rhombohedral ScSiSe3 (R-3, #148); r2SCAN+rVV10 and r2SCAN; strongest infrared line wavenumber: 199 1/cm; IR intensity of the most intense mode: 1029 km/mol; infrared intensity sum: 1806 km/mol; max. polar LO freq.: 438 1/cm
Ba2(TeO2)(TeO3) (Pm); DFT (r2SCAN); strongest infrared line wavenumber: 631 1/cm; IR intensity of the most intense mode: 987 km/mol; infrared intensity sum: 4428 km/mol; max. polar LO freq.: 749 1/cm
hexagonal SrScSi4N7 (P63mc, #186); DFT (r2SCAN); strongest infrared line wavenumber: 812 1/cm; IR intensity of the most intense mode: 3943 km/mol; infrared intensity sum: 17269 km/mol; max. polar LO freq.: 1064 1/cm
BiGaTe (Cm); r2SCAN+rVV10 and r2SCAN; strongest infrared line wavenumber: 175 1/cm; IR intensity of the most intense mode: 93.3 km/mol; infrared intensity sum: 275 km/mol; max. polar LO freq.: 235 1/cm
rhombohedral TmAl3(BO3)4 (thulium aluminum borate) (R32, #155); DFT (r2SCAN); strongest infrared line wavenumber: 1272 1/cm; IR intensity of the most intense mode: 5575 km/mol; infrared intensity sum: 17676 km/mol; max. polar LO freq.: 1467 1/cm
rhombohedral CoSnF6 (R-3, #148); PBEsol+U; strongest infrared line wavenumber: 537 1/cm; IR intensity of the most intense mode: 754 km/mol; infrared intensity sum: 1898 km/mol; max. polar LO freq.: 612 1/cm
monoclinic BaAu2GeSe2S2 (C2, #5); r2SCAN+rVV10 and r2SCAN; strongest infrared line wavenumber: 361 1/cm; IR intensity of the most intense mode: 331 km/mol; infrared intensity sum: 1238 km/mol; max. polar LO freq.: 378 1/cm
Bi2NiMnO6 (C2/c); r2SCAN+U and PBEsol+U; strongest infrared line wavenumber: 418 1/cm; IR intensity of the most intense mode: 1226 km/mol; infrared intensity sum: 10381 km/mol; max. polar LO freq.: 639 1/cm
CaLa3Co2O8 (Cm); r2SCAN+U and HSE06; strongest infrared line wavenumber: 258 1/cm; IR intensity of the most intense mode: 2798 km/mol; infrared intensity sum: 11617 km/mol; max. polar LO freq.: 711 1/cm
cubic Cd3ZnTe4 (P-43m, #215); r2SCAN+rVV10 and r2SCAN; strongest infrared line wavenumber: 144 1/cm; IR intensity of the most intense mode: 499 km/mol; infrared intensity sum: 1009 km/mol; max. polar LO freq.: 182 1/cm
triclinic CaS2O7 (calcium pyrosulfate) (P-1, #2); DFT (r2SCAN); strongest infrared line wavenumber: 1265 1/cm; IR intensity of the most intense mode: 1368 km/mol; infrared intensity sum: 5705 km/mol; max. polar LO freq.: 1357 1/cm
monoclinic strontium zinc tungstate; DFT (r2SCAN); strongest infrared line wavenumber: 600 1/cm; IR intensity of the most intense mode: 1211 km/mol; infrared intensity sum: 10266 km/mol; max. polar LO freq.: 749 1/cm
orthorhombic MgZnPtO4 (Imma, #74); DFT (r2SCAN); strongest infrared line wavenumber: 545 1/cm; IR intensity of the most intense mode: 1026 km/mol; infrared intensity sum: 3398 km/mol; max. polar LO freq.: 687 1/cm
pyrite-type ruthenium disulphide; DFT (r2SCAN); strongest infrared line wavenumber: 372 1/cm; IR intensity of the most intense mode: 904 km/mol; infrared intensity sum: 1064 km/mol; max. polar LO freq.: 405 1/cm
orthorhombic Zn(NH3)CO3 (Pna21, #33); r2SCAN+rVV10 and r2SCAN; strongest infrared line wavenumber: 1410 1/cm; IR intensity of the most intense mode: 956 km/mol; infrared intensity sum: 4889 km/mol; max. polar LO freq.: 3499 1/cm
rhombohedral LaMg3Bi3 (R-3, #148); r2SCAN+rVV10 and r2SCAN; strongest infrared line wavenumber: 203 1/cm; IR intensity of the most intense mode: 924 km/mol; infrared intensity sum: 2073 km/mol; max. polar LO freq.: 241 1/cm